Calculated properties

We ran r²SCAN+rVV10 on BiAlSe2 (C2/c, No. 15) and found that its field gradient Vzz (Bi) is 62.3 ×10²¹ V/m², its field gradient's asymmetry (Bi) is 0.02, its quadrupole coupling size (Bi) is 636 MHz, its highest NQR line (Bi) is 106 MHz, its field gradient Vzz (Al) is -0.46 ×10²¹ V/m² and its field gradient's asymmetry (Al) is 0.74. When Ni12IrZn3 (P4/mmm, No. 123) is calculated with DFT-r2SCAN, the nearest neighbours (Ni–Zn) is 2.48 Å, the nearest neighbours (Ni–Ni) is 2.49 Å and the nearest neighbours (Ni–Ir) is 2.52 Å. When HoCo3Cu2 (P6/mmm) is calculated with DFT-r2SCAN, the net moment without 4f moments is 0.00 μB per formula unit. When Zn2VIO7 (Pc, No. 7) is calculated with DFT-r2SCAN, the distance to the next valence band is 0.08 eV.